| compound | symmetry | case | method | remark | specific surface energy [J/m2] |
|---|---|---|---|---|---|
| tetragonal Sc$_2$Ag$_3$ | I4/mmm | (110) surface, 7.4-Å-thick slab | LDA | doubtful: it includes the strain energy of another functional's geometry | 1.36 |
| CsHO | Pnma | (110) surface, 9.2 Å film | WC | doubtful: it includes the strain energy of another functional's geometry | 0.19 |
| trigonal BaCa$_2$P$_2$ | P$\bar{3}$m1 | (10$\bar{1}$1) surface, 14.5-Å-thick slab | LDA | doubtful: it includes the strain energy of another functional's geometry | 0.56 |
| trigonal Li$_2$CeN$_2$ | P$\bar{3}$m1 | (10$\bar{1}$1) surface, 5.4-Å-thick slab | N12 | - | 0.62 |
| rhombohedral CaCu$_2$Si | R$\bar{3}$m | (11$\bar{2}$0) surface, 6.1-Å-thick slab | PET-OMat-S (machine-learned potential) | - | 1.17 |
| BaCuAs | P213 | (001) surface, 6.6 Å film | r²SCAN | - | 0.62 |
| Pd5Ag4 | I4/mmm | (100) surface, 16.8 Å film | PBEsol | - | 1.73 |
| orthorhombic LaRu$_2$AlO$_6$ | Pmn2$_1$ | (110) surface, 8.9-Å-thick slab | r²SCAN | - | 1.18 |
| BaN3Cl | P21/m | (010) surface, 6.7 Å film | r²SCAN | - | 0.39 |
| rhombohedral HfNiSi | R$\bar{3}$m | (10$\bar{1}$1) surface, 3.5-Å-thick slab | HSE12s | doubtful: it includes the strain energy of another functional's geometry | 1.92 |
| orthorhombic Mg$_2$HgZn$_2$Te$_5$ | Imm2 | (100) surface, 6.7-Å-thick slab | HSE06 | - | 0.29 |
| cubic Ca$_2$Rh$_6$B | Fm$\bar{3}$m | (111) surface, 18.7-Å-thick slab | BEEF-vdW | doubtful: it includes the strain energy of another functional's geometry | 1.45 |
| monoclinic MgZn$_2$O$_3$ | Cc | (010) surface, 14.5-Å-thick slab | PBEsol+U | doubtful: it includes the strain energy of another functional's geometry | 1.23 |
| trigonal HgSbAs | P3m1 | (11$\bar{2}$0) surface, 9.9-Å-thick slab | BEEF-vdW | doubtful: it includes the strain energy of another functional's geometry | 0.20 |
| tetragonal HfTa$_4$Nb$_5$ | P4/mmm | (101) surface, 6.4-Å-thick slab | HSE06 | doubtful: it includes the strain energy of another functional's geometry | 2.47 |
| monoclinic Ba$_2$Sn$_3$O$_8$ | C2/m | (110) surface, 17.1-Å-thick slab | PBEsol | - | 0.80 |